First-principles data

CH$_{3}$ on Ir(211), lateral cell area: 1.09 nm²
functional: r2SCAN+rVV10//rev-vdW-DF2
coverage-averaged adsorption energy at 0.9/nm², per adsorbate, negative when stable: -2.73 eV
coverage-averaged adsorption energy at 3.7/nm², per adsorbate, negative when stable: -2.58 eV
coverage-averaged adsorption energy at 5.5/nm², per adsorbate, negative when stable: -2.39 eV
coverage-averaged adsorption energy at 6.4/nm², per adsorbate, negative when stable: -2.34 eV
coverage-averaged adsorption energy at 8.2/nm², per adsorbate, negative when stable: -2.22 eV
coverage-averaged adsorption energy at 9.1/nm², per adsorbate, negative when stable: -2.13 eV

benzene adsorbed on W(110), with half a layer of O in threefold hollows (2×1), coverage 0.88 × 10¹⁴ cm⁻², molecular state
functional: r2SCAN+rVV10
Bader net charge on the adsorbed molecule or its fragments: 0.07 e
adsorbate-induced work function change: -0.44 eV

an isolated pair of neutral N and Lu atoms, lowest electronic state found, spin-unrestricted
functional: scalar-relativistic MP2
remark: unlike r2SCAN's
net number of unpaired spins at a separation of 0.2 Å: 2
net number of unpaired spins at a separation of 0.25 Å: 2
net number of unpaired spins at a separation of 0.35 Å: 2
net number of unpaired spins at a separation of 0.4 Å: 2
net number of unpaired spins at a separation of 0.45 Å: 2
net number of unpaired spins at a separation of 0.7 Å: 0.00

monoclinic AuAl (P2$_{1}$/m, monoclinic), Au excess of 0.2 at.%, monoclinic cell setting with β = 92°
functional: r2SCAN + dilute-defect thermodynamics
remark: this method missed its lab check on diffusion in compounds; a lower path may exist
effective activation energy at 300 °C of diffusion by the Au vacancy, formation plus migration (across (100)): 2.64 eV
effective activation energy at 300 °C of diffusion by the Al antisite-vacancy pair, formation plus migration (across (100)): 4.46 eV
effective activation energy at 300 °C of diffusion by the Au antisite-vacancy pair, formation plus migration (across (100)): 1.09 eV
effective activation energy at 300 °C of diffusion by the divacancy, formation plus migration (across (100)): 2.32 eV
effective activation energy at 300 °C of diffusion by the Al interstitial, formation plus migration (across (100)): 3.06 eV

bare wurtzite ZnO(10-10), Si atom (in C3H9Si; bonded to 3 C, and to O of the surface) of the adsorbed product of the step SiMe3(NMe2) → SiMe3* + NMe2*, coverage 0.75 per nm²
functional: PBEsol ΔSCF on r2SCAN+rVV10 geometries
remark: not checked against measurements; the product may have lower forms
Si 2p3/2 BE shift relative to gas-phase TMSDMA (Si bonded to N and 3 C): 0.37 eV

clean ruthenium (0001) surface, HfI4 adsorbed on a full inhibitor layer of butanal (bound by butanal → C4H7O* + ½ H2; 3.8 per nm²), slab cell with a surface area of 1.57 nm²
functional: rev-vdW-DF2//r2SCAN+rVV10
remark: not checked against measurements; it binds more strongly between the inhibitors
non-dissociative adsorption energy (negative if bound): -0.54 eV

rearranged form of amorphous SiO2 with OH, after adsorbing 0.7 HCl per nm², removal of one surface atom as H2O(g), 1.45 nm² cell
functional: RPBE//r2SCAN+rVV10
remark: not checked against measurements; an upper bound; one patch of a glass that a learned potential made
ΔE$_{removal}$ at the most favorable site found, with any ligands drawn from the surface: 0.32 eV

non-crystalline InGaZnO$_{4}$ formed by cooling at 3 kelvin per picosecond, O atom (neighbours Ga at 1.90 Å (which has 4 O), Ga at 1.92 Å (4 O), Zn at 1.98 Å (4 O), In at 2.39 Å (6 O)), quenched sample no. 8, free of defects
functional: r²SCAN
remark: not checked against measurements; a learned potential made the glass
O 1s binding energy shift without final-state effects, relative to the O average in the defect-free film: 0.76 eV

the reaction CHNH* → HCN* + H* on Al-terminated θ-CuAl2(001)
functional: rev-vdW-DF2
remark: not checked against measurements; the surface itself rearranges
surface reaction energy ΔE, each adsorbate in its own cell: 0.57 eV

cubic rhodium metal (Rh) (Fm-3m, cubic), diffusion of the Zr$_\text{Rh}$-V$_\text{Rh}$ complex, path: the lowest for long-range travel
functional: RPBE
remark: the same calculation in PBEsol missed its lab check
migration volume (positive if pressure raises the barrier): 3.2 Å3
biaxial strain sensitivity of the activation energy for migration, (111) plane, tension positive, signed minimum over orientations: -97 meV/%
dE_m/dε for in-plane biaxial strain, (111) plane (ε > 0 in tension, max. over orientations): -47 meV/%
smallest signed change in migration barrier per unit tensile strain over all orientations, uniaxial stress along [100]: -130 meV/%
highest change in migration barrier per unit tensile strain over all orientations, uniaxial stress along [100]: 59 meV/%

bare RuAl(110), surface Ru atom (bonded to H, 6 Al and 4 Ru, and to Si of the adsorbate; 0.1 Å above the adsorbate-free surface's top heavy atom; one of 2 alike) beside reacted SiH3(NMe2) (split into C2H7NSi (on Al and Ru) and 2 × H (on Ru)), coverage 1.00 per nm²
functional: r2SCAN+rVV10
remark: other products may be lower
internuclear distance of the ruthenium-hydrogen bond: 1.76 Å
shortest Ru–Al bond length: 2.56 Å
distance from Ru to its farthest bonded Al neighbor: 2.66 Å
shortest Ru–Ru bond length: 2.94 Å
d$_{max}$(Ru–Ru): 3.04 Å
d(Ru–Si_ads): 2.35 Å

tetragonal (P42/nmc) ZrO2 with Ge on 6.25% of the cation sites and uncompensated vacancies on 1.56% of the O sites, stress-free, one quasi-random Zr30Ge2O63 cell
functional: HSE06 on r2SCAN+rVV10 geometries
remark: the same calculation in r2SCAN+rVV10 missed its lab check
E − E_Pca2_1: -11.9 meV per formula unit

5-layer stack of WS2 in AbA BcB CaC BcB CaC stacking, anion positions in capital letters, lowest atomic plane first
functional: optB86b-vdW
remark: not checked against measurements
valence band edge E$_{v}$ relative to the vacuum above the top surface: -5.358 eV
CBM energy referenced to the top-surface vacuum level: -4.250 eV

thermal ALD of TiSi2 on Si-terminated C54-TiSi2(111) from Ti(C6H6)2, then Si3H8, doses: 10 Pa for 2 s then 100 Pa for 10 s, with 5 s purges
functional: a mean-field microkinetic model on RPBE//rev-vdW-DF2 (worse than guessing on published processes)
remark: this model missed its lab check; the model has no sink for the precursor's carbon, so any that stays limits growth; saturation is unsure, as dense layers rebuild the surface; no growth of TiSi2; that may be false, as this functional puts deposition too far uphill
net growth per cycle (GPC) of Si at 100 °C: 0.00 atoms/nm²
net growth per cycle (GPC) of Ti at 100 °C: 0.00 atoms/nm²
net growth per cycle (GPC) of Si at 200 °C: 0.00 atoms/nm²
net growth per cycle (GPC) of Ti at 200 °C: 0.00 atoms/nm²
net growth per cycle (GPC) of Si at 300 °C: 0.00 atoms/nm²
net growth per cycle (GPC) of Ti at 300 °C: 0.00 atoms/nm²

MoO$_{2}$Cl$_{2}$(a) → MoO$_{2}$Cl(a) + Cl(a) on the Mo(321) surface with a preadsorbed hydrogen density of 10.8 atoms/nm², lateral cell area: 1.11 nm²
functional: RPBE//rev-vdW-DF2
remark: the layer rearranges into a higher form than its reference, and a lower one may exist; the top lies below the separated reactants or products
transition-state energy relative to the gas-phase reactant: -2.15 eV

substitution of C$_{6}$H$_{5}$N$_{3}$ for H$_{2}$O in aqueous [Mn(H$_{2}$O)$_{6}$]²⁺ to form [Mn(C$_{6}$H$_{5}$N$_{3}$)(H$_{2}$O)$_{5}$]²⁺, ligand, in any protonation state: benzotriazole
functional: ωB97M-V/C-PCM//B3LYP-D4 with no outer waters
remark: the same calculation in ωB97M-V/SMD missed its lab check
log10 of the complex formation constant at 25 °C: -0.1